Simulation summary

- cubic InSb (F$\bar{4}$3m, cubic), (110) surface, slab thickness 18.5 Å, 1×1 surface unit cell, geometry optimized, interplanar distance at the cut 2.32 Å, mixed In/Sb termination on both faces, uppermost Sb atom: r2SCAN outward displacement from the ideal bulk position 0.28 Å, magnitude of the lateral shift from the unrelaxed bulk position 0.21 Å, q$_{Bader}$ -0.42 e, d$_{min}$(Sb-In) 2.818 Å
- GaN (space group P63mc) doped with 2.7×10²¹ cm⁻³ Sn (6.25% of the Ga sublattice), neutral dopants on a regular lattice, r2SCAN cell of the dopant-free crystal, SOC off: HSE06 on r2SCAN geometries (remark: this method missed its lab check) conductivity effective mass along c (pristine host, rigid-band model, same electron density) 0.567 m₀, m*$_{opt}$ ⊥ c (undoped host, rigid bands, same n) 0.639 m₀
- amorphous multicomponent oxide with In, Ga and Zn cations in a mole ratio of 2:2:1, random O atom, without defects: LAK with a full core hole on r2SCAN geometries (remark: such values missed their lab check; a learned potential made the glass) center of gravity of the O K-edge absorption between 528 and 548 eV, averaged over the 7 sites with 2 In and 1 Ga nearest neighbors (1 eV broadening, calibrated against the experimental ZnO peak) 538.26 eV, center of gravity of the O K-edge absorption between 528 and 548 eV, averaged over the 3 sites with 3 In and 1 Zn nearest neighbors (1 eV broadening, calibrated against the experimental ZnO peak) 538.49 eV, center of gravity of the O K-edge absorption between 528 and 548 eV, averaged over the 4 sites with 1 In and 2 Ga nearest neighbors (1 eV broadening, calibrated against the experimental ZnO peak) 538.46 eV, spectral center of mass of the oxygen K-edge XAS within 528–548 eV, after 1 eV broadening and alignment to the measured ZnO peak, mean over the 6 oxygen sites whose bonded neighbors are 1 indium, 1 gallium and 1 zinc 538.41 eV
- isolated neutral Be–Zr atom pair, lowest-energy state found, with respect to the isolated atoms: scalar-relativistic ωB97M-V (remark: not checked against measurements) interaction energy ΔE$_{int}$ at 0.8 Å 86.92 eV, interaction energy ΔE$_{int}$ at 0.9 Å 54.67 eV, interaction energy ΔE$_{int}$ at 1 Å 34.15 eV, interaction energy ΔE$_{int}$ at 1.1 Å 21.36 eV, interaction energy ΔE$_{int}$ at 1.2 Å 13.54 eV, interaction energy ΔE$_{int}$ at 1.3 Å 8.847 eV
- gas-phase reaction W(CO)5(N2) → W(CO)5 + N2: ωB97M-V//PBE0-D3(BJ) (remark: this method missed its lab check) BDE at 298 K 92.7 kJ mol⁻¹, reaction Gibbs energy, Δ$_{r}$G, at T = 298 K and p = 1 bar 49 kJ mol⁻¹, reaction Gibbs energy, Δ$_{r}$G, at T = 500 K and p = 1 bar 18 kJ mol⁻¹, reaction Gibbs energy, Δ$_{r}$G, at T = 700 K and p = 1 bar -12 kJ mol⁻¹
- Rh(CH$_{2}$CHCH$_{2}$)$_{3}$* → Rh(CH$_{2}$CHCH$_{2}$)$_{2}$* + CH$_{2}$CHCH$_{2}$* on Rh(111) precovered with 10.2 O atoms/nm², supercell area of 1.57 nm²: optB88-vdW//rev-vdW-DF2 (remark: the same calculation in rev-vdW-DF2 missed its lab check on clean surfaces' barriers; the path may rise further; any barrier to entering the layer is left out; only an estimate, as no saddle converged) saddle-point energy with respect to the gaseous reactant -1.33 eV
- zinc-blende GaAs, N interstitial (N$_{i}$), defect charge 0, electron spin 1/2, point symmetry close to C_2v: HSE06 total net spin on arsenic atoms 0.84 electrons, total net spin on gallium atoms 0.09 electrons, total net spin on nitrogen atoms 0.07 electrons
- o-HfO$_{2}$ (Pca2₁, polar) with 1.56% of O sites vacant and uncompensated, (111) film at 0% biaxial strain, Hf32O63 cell, uniform polarization reversal with oxygen crossing the cation planes, through Pbcm: r2SCAN+rVV10 (remark: this method missed its lab check; real films switch at far lower fields) intrinsic coercive field from max. dE/dP along the path, forward switching 17.5 MV/cm, backward-switching intrinsic E$_{c}$, from the steepest gradient of the energy–polarization path 17.9 MV/cm
- cubic Al$_{3}$Sc (Pm$\bar{3}$m, cubic), freestanding [111]-oriented nanowire, 0.46 nm in diameter,, modeled as a periodic Al$_{5}$Sc$_{2}$ cell of 7 atoms: r2SCAN (remark: not checked against measurements; partly reconstructed from the ideal cut; magnetic here, unlike the bulk, perhaps spuriously) E − E$_{bulk}$ per atom (0 K, μ of excess atoms set to that of metallic Sc) 1.578 eV per atom, surface energy per nominal area at 0 K (excess atoms referenced to Sc metal) 1.72 J/m²
- the Σ3 (111)[1-10] symmetric tilt grain boundary in rock-salt HfN: RPBE (remark: not checked against measurements; sensitive to the k-points; the bicrystal lies below the perfect crystal) interfacial energy of the grain boundary -0.040 J/m²
- Ga adatom on free-standing 1H-MoS$_{2}$ monolayer with a θ = 21.8° 5-7 tilt GB featuring S-S bonds, TS for passing through the sheet: r2SCAN+rVV10 normal distance to the central plane of the 2D layer 1.86 Å, q$_{Bader}$(Ga) 0.88 e, site-projected moment of Ga (Hirshfeld scheme) 0.29 μB, total spin moment of the cell 1 μB, d$_{min}$(Ga–S) 2.26 Å, d$_{min}$(Ga–Mo) 2.91 Å
- La4MgIr (F-43m), r2SCAN structure: HSE06 product of bulk resistivity and electron mean free path, ρ₀λ, for constant mean free path 40.3 ×10⁻¹⁶ Ω m²
- cubic Ir (Fm$\bar{3}$m, cubic), brittle cleavage parallel to the (310) crystallographic plane, cut across the 0.61 Å interlayer gap: r2SCAN decohesion energy without relaxation at a separation of 0.15 Å beyond the equilibrium interplanar spacing 0.217 J/m², decohesion energy without relaxation at a separation of 0.3 Å beyond the equilibrium interplanar spacing 0.717 J/m², decohesion energy without relaxation at a separation of 0.45 Å beyond the equilibrium interplanar spacing 1.342 J/m², decohesion energy without relaxation at a separation of 0.51 Å beyond the equilibrium interplanar spacing 1.603 J/m², decohesion energy without relaxation at a separation of 0.6 Å beyond the equilibrium interplanar spacing 1.992 J/m², decohesion energy without relaxation at a separation of 0.8 Å beyond the equilibrium interplanar spacing 2.818 J/m²
- Sr$_{2}$ZrO$_{4}$ (Ruddlesden-Popper), (001) epilayer, biaxial strain +2%, SG P42/ncm, ideal R-P axes, a ≤ b: PBEsol on r2SCAN+rVV10 geometries (remark: not checked against measurements) average BEC of O along a -2.62 e, mean oxygen dynamical effective charge along the b axis -2.62 e, site-averaged BEC of O along c -2.56 e
- InGaZnO4 (R3m) with Se on 2.78% of the O sites (1.4×10²¹ cm⁻³), crystal with Ga and Zn in separate layers, periodic array of neutral dopants, site beside 1 Ga and 3 Zn, at the undoped r2SCAN lattice, site symmetry m, no spin-orbit coupling: TASK on r2SCAN geometries (remark: not checked against measurements; another form is close in energy, and other methods may prefer it; the valence band edge is ill-defined) dopant-induced energy shift of the lowest-lying state split from the valence-band edge -0.286 eV, weight of the lowest split VBM level in the spectral function 47 %, doping-induced shift of the second-lowest VBM-derived level 0.481 eV, spectral weight of the second-lowest sublevel of the split valence band edge 37 %
- amorphous Ta2O5 with 4.7 OH per nm², reaction O-H* + RuCpEt(CO)2 → O-RuEt(CO)2* + CpH (RuCpEt(CO)2 = dicarbonyl(cyclopentadienyl)(ethyl)ruthenium), 1.27 nm² cell, gas at 10 Pa: transition-state theory on HSE06-D3(BJ)//r2SCAN+rVV10 (remark: r2SCAN+rVV10 missed its lab check on sticking probabilities; one patch of a glass that a learned potential made; the slab has a lower form; with estimated vibrations) log10 of net reaction events per site per second at 150 °C, disregarding competing reactions -7.8, log10 of net reaction events per site per second at 250 °C, disregarding competing reactions -5.5, log10 of net reaction events per site per second at 350 °C, disregarding competing reactions -4.4, log10 of net reaction events per site per second at 450 °C, disregarding competing reactions -3.7